Calculated properties

With r²SCAN, we obtain for AuCuY2 (space group P21/m, No. 11) a hyperbolic spectral bandwidth Δ(ħω) of 0.00 eV and an average interband ε₂ between 800 and 2500 nm of 43. Calculations on Ga3Ir2La2 (space group C2/m, No. 12) with r²SCAN yield a hyperbolic spectral bandwidth Δ(ħω) of 0.00 eV and an average interband ε₂ between 800 and 2500 nm of 30. With r²SCAN+rVV10, we obtain for AuBi3 (space group P21/m, No. 11) a hyperbolic spectral bandwidth Δ(ħω) of 0.00 eV and an average interband ε₂ between 800 and 2500 nm of 68. Calculations on Mo2Nb6Ti (space group C2/m, No. 12) with r²SCAN yield a hyperbolic spectral bandwidth Δ(ħω) of 0.00 eV and an average interband ε₂ between 800 and 2500 nm of 51. With r²SCAN, we obtain for Pd3Y2Zn (space group P63/mmc, No. 194) a hyperbolic spectral bandwidth Δ(ħω) of 0.00 eV and an average interband ε₂ between 800 and 2500 nm of 34. With r²SCAN, we obtain for Ca2Sr2Zn3 (space group R-3m, No. 166) a hyperbolic spectral bandwidth Δ(ħω) of 0.00 eV and an average interband ε₂ between 800 and 2500 nm of 43. With r²SCAN, we obtain for AuCa5Pb4 (space group P4/mmm, No. 123) a hyperbolic spectral bandwidth Δ(ħω) of 0.00 eV and an average interband ε₂ between 800 and 2500 nm of 23. Calculations on Ga4InSc5 (space group P4/mmm, No. 123) with r²SCAN yield a hyperbolic spectral bandwidth Δ(ħω) of 0.00 eV and an average interband ε₂ between 800 and 2500 nm of 34. With r²SCAN, we obtain for GaIn4Sn (space group P4/mmm, No. 123) a hyperbolic spectral bandwidth Δ(ħω) of 0.00 eV and an average interband ε₂ between 800 and 2500 nm of 53. With r²SCAN, we obtain for Ca3Rh3Zn8 (space group Immm, No. 71) a hyperbolic spectral bandwidth Δ(ħω) of 0.00 eV and an average interband ε₂ between 800 and 2500 nm of 50. Calculations on GeLa2Rh4Si3 (space group P-4m2, No. 115) with r²SCAN yield a hyperbolic spectral bandwidth Δ(ħω) of 0.00 eV and an average interband ε₂ between 800 and 2500 nm of 39. Calculations on Y3Co3Si7 (space group Amm2) with r²SCAN yield a hyperbolic spectral bandwidth Δ(ħω) of 0.00 eV and an average interband ε₂ between 800 and 2500 nm of 33. With r²SCAN, we obtain for AuCaGaIn (space group Cmc21, No. 36) a hyperbolic spectral bandwidth Δ(ħω) of 0.00 eV and an average interband ε₂ between 800 and 2500 nm of 33. Calculations on GaHf5Sb3 (space group P63/mcm, No. 193) with r²SCAN yield a hyperbolic spectral bandwidth Δ(ħω) of 0.00 eV and an average interband ε₂ between 800 and 2500 nm of 44. With r²SCAN, we obtain for Bi2Pd5Se2 (space group C2/m, No. 12) a hyperbolic spectral bandwidth Δ(ħω) of 0.00 eV and an average interband ε₂ between 800 and 2500 nm of 34. With r²SCAN, we obtain for BaGa4Pd2Rh (space group R-3m, No. 166) a hyperbolic spectral bandwidth Δ(ħω) of 0.00 eV and an average interband ε₂ between 800 and 2500 nm of 26.